Crystal & Space group & Case & measured & Functional & Remark & Result \\
\hline
ZnCu$_2$SiTe$_2$Se$_2$ & No. 5 & - & - & r2SCAN+rVV10 & - & shear modulus μ 29 GPa; E 76 GPa \\
Hf$_5$BN$_4$ & No. 87 & - & - & DFT-r2SCAN & 92% if the elements aren't told apart & proportion of the equilibrium particle surface occupied by the dominant facet type 58 % \\
SrCoOSe & P63mc & (10-10) surface & - & r2SCAN+rVV10 & - & γ$_{surf}$ 0.76 J/m2 \\
Zn2VN3 & Cmc21 & (100) surface & - & r2SCAN+rVV10 & - & ionization potential 5.47 eV \\
Al$_2$GeTe (110) & No. 122 & - & - & DFT-r2SCAN & on (110), nearest to Al and Ge & energy barrier for dissociating gaseous H$_2$ on the surface (r²SCAN) 0.664 eV; transition-state (TS) energy for H$_2$ splitting at the r2SCAN level 0.66 eV \\
Sn$_{16}$PdCa$_7$O$_{32}$ & No. 8 & - & - & DFT-r2SCAN & the magnetic order is undecided & maximum local moment m$_{max}$ 1.20 μB; magnetization 0.03 T; energy by which FM order is favored over the best competing order 0.0 meV per magnetic atom \\
palmierite-type Ba3Nb2O8 & R-3m & (10-11) surface & - & DFT-r2SCAN & - & ionization potential 4.73 eV \\
In$_2$CdSeS$_3$ & No. 44 & - & - & DFT-r2SCAN & - & K$_0$ 69 GPa \\
FeMn$_2$Ge$_3$ (110) & No. 65 & - & - & DFT-r2SCAN & - & γ$_{surf}$ 1.32 J/m2 \\
In$_2$Pd$_3$Ba (10$\bar{1}$0) & No. 191 & - & - & DFT-r2SCAN & - & workfunction 2.79 eV \\
thorium germanate & No. 141 & - & bulk modulus 186 GPa (zircon) & DFT-r2SCAN & - & K$_0$ 169 GPa \\
Ac3P2S & Immm & (105) surface & - & DFT-PBEsol & - & γ$_{surf}$ 0.82 J/m2 \\